{"compound": "a 2-atom Re cluster on Si(111), with one CH3 on each top Si atom", "system": "lowest heaped or upright form", "method": "r²SCAN+rVV10", "shortest Re-Re distance in the cluster [Å]": 2.08, "nearest-neighbour distance to surface H [Å]": 1.99, "sum of the Bader charges of the cluster atoms [e]": 0.18, "total Hirshfeld spin moment of the cluster [μ_B]": 1.9, "E_adh (vs. isolated cluster at its as-adsorbed geometry, positive if bound) [eV]": 0.36}
{"compound": "4-atom rhenium cluster adsorbed on the α-cristobalite SiO₂(101) surface bearing 2.4 trimethylsiloxy and 2.4 OH groups per nm²", "system": "most stable isomer lying flat on the surface", "method": "r²SCAN+rVV10", "remark": "may include a change of the surface itself; a lower flat form between the capping groups may have been missed; the flat form may be barely stable, or a saddle; the flat form isn't level", "shortest Re-Re distance in the cluster [Å]": 2.25, "nearest-neighbour distance to surface H [Å]": 1.89, "sum of the Bader charges of the cluster atoms [e]": 0.17, "total Hirshfeld spin moment of the cluster [μ_B]": 1.8, "E_adh (vs. isolated cluster at its as-adsorbed geometry, positive if bound) [eV]": 1.65}
{"compound": "a 5-atom Re cluster on Ta(110)", "system": "lowest heaped or upright form", "method": "r²SCAN+rVV10", "shortest Re-Re distance in the cluster [Å]": 2.38, "nearest-neighbour distance to surface Ta [Å]": 2.49, "sum of the Bader charges of the cluster atoms [e]": -2.44, "total Hirshfeld spin moment of the cluster [μ_B]": 0.7, "E_adh (vs. isolated cluster at its as-adsorbed geometry, positive if bound) [eV]": 19.83}
{"compound": "Re2 cluster adsorbed on the bare (100) surface of distorted cubic TaN", "system": "lowest-energy 3D or upright configuration", "method": "PBEsol", "remark": "a soft, vacancy-free slab, unlike the real crystal", "shortest Re-Re distance in the cluster [Å]": 2.18, "nearest-neighbour distance to surface N [Å]": 2.17, "sum of the Bader charges of the cluster atoms [e]": 0.01, "total Hirshfeld spin moment of the cluster [μ_B]": 1.9, "E_adh (vs. isolated cluster at its as-adsorbed geometry, positive if bound) [eV]": 3.97}